Calculated properties

| Formula | Symmetry | Functional | Calculated band gap [eV] | expt. |
|---|---|---|---|---|
| Sb2Se3 | #164 | B3LYP | 1.10 | Sb2Se3 (orthorhombic, Pnma): band gap = 1.2 eV |